[rev-vdW-DF2//r2SCAN+rVV10] otherwise clean Si(001)-2×1, reaction SiH2* → SiH* + H* (decomposition of an adsorbed fragment; the group's H moves to a surface Si atom that is two bonds from its site) bridging the two atoms of one dimer (Si and Si), 2.36 nm² cell (remark: r2SCAN+rVV10 missed its lab check on barriers; the path was followed in a higher electronic state): activation energy barrier (E_a) = 1.02 eV, backward reaction barrier = 0.85 eV
[r2SCAN+rVV10] hydroxylated α-cristobalite SiO2(101) with 4.9 single silanols per nm², reaction O-H* + O-BCl2* → (O)2BCl* + HCl (later ligand exchange; following O-H* + BCl3 → O-BCl2* + HCl; the grafted B is bonded to one O of the surface), 1.63 nm² supercell (remark: this method missed its lab check on barriers): activation energy barrier (E_a) = 0.79 eV, E_b,rev referenced to the adsorbed products = 0.67 eV
[optB88-vdW//r2SCAN+rVV10] clean (111) facet of Cu, reaction Mo(cht)(CO)3 → C10H7MoO3* + H* (by C-H scission; Mo(cht)(CO)3 = tricarbonyl(cycloheptatriene)molybdenum), surface cell area 0.88 nm² (remark: r2SCAN+rVV10 missed its lab check on barriers; crowded by its periodic images; the adsorbed molecule has a nearly broken bond): barrier height measured from the adsorbed state = 0.83 eV
[HSE06-D3(BJ)//r2SCAN+rVV10] amorphous Ta2O5 surface with an OH density of 4.7 nm⁻², reaction C2H3O2* + H2O → AcOH + OH* at a full inhibitor layer of acetic acid (bound by AcOH + OH* → C2H3O2* + H2O; 3.9 per nm²), surface cell area 1.27 nm² (remark: r2SCAN+rVV10 missed its lab check on layers' densities and losses; includes a rearrangement of the surface; one patch of a glass that a learned potential made; the reference surface relaxed to a lower form; the slab has a lower form): barrier height measured from the adsorbed state = 0.21 eV
[RPBE//r2SCAN+rVV10] otherwise clean Si0.5Ge0.5(001)-2×1, strained to the lattice of Si (−2.0%), reaction BH* → B* + H* (decomposition of an adsorbed fragment; the group's H moves to a surface Si atom that is two bonds from its site) bridging the two atoms of one dimer (Si and Si), 2.36 nm² cell (remark: r2SCAN+rVV10 missed its lab check on barriers; one random arrangement of the alloy): activation energy barrier (E_a) = 1.62 eV, backward reaction barrier = 0.96 eV
[HSE06-D3(BJ)//r2SCAN+rVV10] amorphous Si2N2O (1.7 NH2/nm², 3.4 OH/nm², 3.4 NH/nm²), reaction N-H* + RuO4 → N-RuO3(OH)*, surface cell area 1.18 nm² (remark: r2SCAN+rVV10 missed its lab check on barriers; an electron probably moves on adsorption; its edge-sharing tetrahedra may be unusually reactive; one patch of a glass that a learned potential made; the slab has a lower form): barrier height measured from the adsorbed state = 1.52 eV
[optB88-vdW//r2SCAN+rVV10] clean (100) surface of TiN, reaction [C5H7O2]* + WF6 → F* + [C5H7O2]WF5* at a full inhibitor layer of acetylacetone (enol) (bound by Hacac → C5H7O2* + ½ H2; 3.4 per nm²), less one molecule per cell,, surface cell area 1.78 nm² (remark: not checked against measurements; from a constrained structure, not a true saddle; its electronic state is in doubt; the adsorbed precursor is ionized, so this holds only at about one per cell): barrier height measured from the adsorbed state = 0.73 eV
[r2SCAN+rVV10] bare β-Si3N4(0001), reaction HfCl3* → HfCl2* + Cl* (further dissociation; following HfCl4 → HfCl3* + Cl*; the grafted Hf is bonded to three N of the surface), 1.50 nm² cell (remark: not checked against measurements): activation energy barrier (E_a) = 0.69 eV, backward reaction barrier = 0.16 eV
[HSE06-D3(BJ)//r2SCAN+rVV10] otherwise H-terminated 4H-SiC(0001) with bilayer steps, reaction F* + H* → HF(g) (recombinative desorption) at an atom of a step's edge and the lower terrace's nearest (C-F and Si-H), 2.62 nm² supercell (remark: r2SCAN+rVV10 missed its lab check on barriers): activation energy barrier (E_a) = 2.84 eV, E_b,rev referenced to the adsorbed products = 0.99 eV
[HSE06-D3(BJ)//r2SCAN+rVV10] amorphous Al2O3 with 7.2 OH per nm², reaction SiMe2(C2H4CF3)(NMe2) → SiMe2(C2H4CF3)* + NMe2* (SiMe2(C2H4CF3)(NMe2) = (dimethylamino)dimethyl(3,3,3-trifluoropropyl)silane), 1.11 nm² cell (remark: r2SCAN+rVV10 missed its lab check on barriers; crowded by its periodic images; one patch of a glass that a learned potential made; other bonds change too; the slab has a lower form): barrier height measured from the adsorbed state = 1.46 eV, ΔE‡ relative to the separated reactants = 0.12 eV
[RPBE//r2SCAN+rVV10] bare Pt(111), reaction RuCp2 → Ru(C5H5)* + C5H5* (RuCp2 = bis(cyclopentadienyl)ruthenium), 1.07 nm² cell (remark: r2SCAN+rVV10 missed its lab check on barriers; a higher saddle may lie on the way; crowded by its periodic images; its electronic state is in doubt; the adsorbed molecule has a nearly broken bond): barrier height measured from the adsorbed state = 0.18 eV
[rev-vdW-DF2//r2SCAN+rVV10] unpassivated Rh(111) surface, reaction OMe* → O* + CH3* (ligand's decomposition on a metal; following MeOH → OMe* + H), 0.99 nm² supercell (remark: its electronic state is in doubt; r2SCAN+rVV10's magnetism here may be an artefact): activation energy barrier (E_a) = 1.37 eV, backward reaction barrier = 1.33 eV
[HSE06-D3(BJ)//r2SCAN+rVV10] fluorinated rutile SnO2(110), with 4.7 terminal F and 4.7 bridging F per nm², etch step *SnF + HF(g) → *SnF-F + H (on 1 O) (HF splitting its H-F bond), cell area 1.29 nm² (remark: not checked against measurements; sensitive to the slab's thickness): barrier height ΔE‡ above the adsorbed pre-reaction complex = 1.80 eV, saddle-point energy relative to the separated-reactant asymptote = 1.42 eV, ΔE‡_rev = 0.13 eV
[r2SCAN+rVV10] RuAl(110) with 4.0 F per nm² on its terrace, etch step *AlF + *F → AlF2(g) (the Al is an adatom, and takes F from the terrace), 1.00 nm² supercell (remark: not checked against measurements; a higher saddle may lie on the way; r2SCAN+rVV10's magnetism here may be an artefact): forward activation energy = 0.14 eV
[r2SCAN+rVV10] x = 1.5 composition of a-SiOₓ modeled by Si44O66, reaction Si-O + H2O → Si-OH + H-O of one molecule with one Si-O bond, reaction at the bond whose TS lies lowest of those examined (remark: barely checked against measurements; the glass is a bond-switching model; probably about 0.2 eV too low, to judge by coupled cluster on molecules): barrier to reaction from the molecule's energetically most favourable state beside the bond = 0.88 eV
[r2SCAN+rVV10] clean (110) facet of Mo, reaction NH3 → NH2* + H*, surface cell area 1.12 nm² (remark: this method missed its lab check on barriers): barrier height measured from the adsorbed state = 0.77 eV, ΔE‡ relative to the separated reactants = -0.44 eV
[rev-vdW-DF2 on r2SCAN+rVV10 geometries] H12Si108 model of a-Si:H with 10% H, reaction Si-Si + H2 → Si-H + H-Si of one molecule with one Si-Si bond, at a 2.33 Å bond chosen as representative, where the Si under attack is bound to 4 Si and the departing Si to 4 Si, the latter's back bonds at 89°, 111° and 134° to the bond (remark: barely checked against measurements; a learned potential made the glass; other bonds change too; probably about 0.2 eV too low, to judge by coupled cluster on molecules): barrier to reaction from the molecule's energetically most favourable state beside the bond = 1.84 eV
[r2SCAN+rVV10] otherwise H-covered Ge(001)-2×1, strained by −3.0% in its plane, reaction Cl* + H* → HCl(g) (recombinative desorption) at the two atoms of one dimer (Ge-Cl and Ge-H), 2.41 nm² cell (remark: this method missed its lab check on barriers): activation energy barrier (E_a) = 1.79 eV, E_b,rev referenced to the adsorbed products = 0.02 eV, energetic span δE, max(E_j − E_i) with state j after state i, desorption included = 2.09 eV
[RPBE//r2SCAN+rVV10] clean (0001) facet of Co, reaction C6H17N2Si* + H2O → SiMe2(NMe2)2 + OH* at a full inhibitor layer of bis(dimethylamino)dimethylsilane (bound by SiMe2(NMe2)2 → SiC6H17N2* + ½ H2; 0.7 per nm²), surface cell area 1.47 nm² (remark: r2SCAN+rVV10 missed its lab check on layers' densities and losses): barrier height measured from the adsorbed state = 1.18 eV, ΔE‡ relative to the separated reactants = 1.19 eV, reaction energy with the products still adsorbed, referenced to the separated reactants = -0.46 eV, reaction energy between isolated reactants and isolated products = -1.50 eV, energy of desorption of the volatile product = -1.04 eV
[HSE06-D3(BJ)//r2SCAN+rVV10] fully strained Si0.75Ge0.25(001)-(2×1) on the Si lattice, Cl-covered, in-plane strain −1.0%, reaction H2(g) + Cl* → H* + HCl(g) (exchange with a surface group; the two bonds swap partners) at a surface Si atom, 2.36 nm² supercell (remark: not checked against measurements; one random arrangement of the alloy): ΔE‡ (from the adsorbed state) = 1.99 eV, ΔE_TS with reactants at infinite separation as reference = 1.94 eV, E_b,rev referenced to the adsorbed products = 1.41 eV
[ωB97M-V//r2SCAN+rVV10] adsorbate-free MgO(100), ligand transfer O* + SF4 → O-SF3* + F*, which hands F to a top Mg atom (originally bonded to 5 O), 1.41 nm² supercell (remark: not checked against measurements): barrier height measured from the adsorbed state = 0.51 eV, saddle-point energy relative to the separated reactants = -0.67 eV, backward reaction barrier = 0.17 eV
[rev-vdW-DF2//r2SCAN+rVV10] Ru(0001) with O adatoms occupying 25% of the hcp hollow sites in a (2×2) array, reaction Hf(NEtMe)4 → C12H31HfN4* + H* (by C-H scission, on the surface's metal atoms; Hf(NEtMe)4 = tetrakis(ethylmethylamido)hafnium), surface cell area 1.01 nm² (remark: r2SCAN+rVV10 missed its lab check on barriers; crowded by its periodic images): barrier height measured from the adsorbed state = 0.38 eV, ΔE‡ relative to the separated reactants = -2.13 eV
[RPBE//r2SCAN+rVV10] clean Si(001)-2×1, reaction 2 Sb (top layer) → Sb2(g) + a dimer vacancy (desorption of a group V dimer) at the two atoms of one dimer (bare Sb and bare Sb), 2.36 nm² cell (remark: not checked against measurements; a spin crossing wasn't calculated; its electronic state is in doubt; no saddle was found): activation energy barrier (E_a) = 4.42 eV
[rev-vdW-DF2//r2SCAN+rVV10] bare W(110), reaction SiMe3(NHSiMe3) → Si2C5H16N* + CH3* (SiMe3(NHSiMe3) = hexamethyldisilazane), 1.13 nm² cell (remark: r2SCAN+rVV10 missed its lab check on barriers): barrier height measured from the adsorbed state = 0.50 eV, ΔE‡ relative to the separated reactants = -0.24 eV
[ωB97M-V//r2SCAN+rVV10] amorphous InGaZnO4 surface with an OH density of 6.9 nm⁻², etch step *Ga + *OH + HF(g) + NH3(g) → *Ga-F + H2O(g) + NH3(g) (HF turning OH into H2O, with NH3 as the proton's relay, with its F going to Ga), 1.16 nm² supercell (remark: not checked against measurements; a higher saddle may lie on the way; one patch of a glass that a learned potential made; the saddle covers only a later part of the step; the surface is metastable, as it has a lower form): ΔE‡ relative to the initial state = 0.24 eV, saddle-point energy relative to the separated reactants = -1.55 eV, highest overall barrier between any state and a later state, with the desorption step counted = 1.45 eV
[HSE06-D3(BJ)//r2SCAN+rVV10] fluorinated monoclinic HfO2(-111), with 18.3 F per nm², ligand transfer F* + Ga(CH3)3 → CH3* + GaF(CH3)2, which hands CH3 to a top Hf atom (originally bonded to 5 F and 3 O), 1.31 nm² cell (remark: r2SCAN+rVV10 missed its lab check on barriers; a lower path may exist; the starting site has a lower form; the surface is metastable, as it has a lower form): barrier height measured from the adsorbed state = 0.65 eV, saddle-point energy relative to the separated reactants = 0.01 eV, reverse barrier height referenced to the adsorbed products = 0.08 eV, highest overall barrier between any state and a later state, with the desorption step counted = 1.57 eV